First-principles data

With PBEsol, we obtain for a random distribution of Ti on the Al sublattice of IrAl (Pm3̄m) (2.8 defects per 100 lattice sites, i.e. 6% of the Al sublattice) a typical distance from Ti to the nearest Ti of 4.42 Å, a typical distance from Ti to the nearest Al of 2.99 Å, a typical distance from Ti to the nearest Ir of 2.60 Å, a typical distance from Al to the nearest Al of 2.99 Å, a typical distance from Al to the nearest Ir of 2.59 Å and a typical distance from Ir to the nearest Ir of 2.99 Å. With PBEsol, we obtain for atomic site-swapping disorder in Al₃Ti (I4/mmm) (D0₂₂, LRO parameter 0.50 on a scale from 0 (random) to 1 (ordered), ferromagnetic initial moments) (remark: a cell changed shape, which a film might not allow; relaxed without spin) a typical distance from Ti to the nearest Ti of 2.83 Å, a typical distance from Ti to the nearest Al of 2.73 Å and a typical distance from Al to the nearest Al of 2.76 Å.